crystal & system & method & energy of the next electron configuration found above the lowest (2.4 Å apart) [eV] \\
\hline
isolated neutral Pt–Hg diatomic system & energetically most favorable electronic state identified & scalar-relativistic r2SCAN & 0.14 \\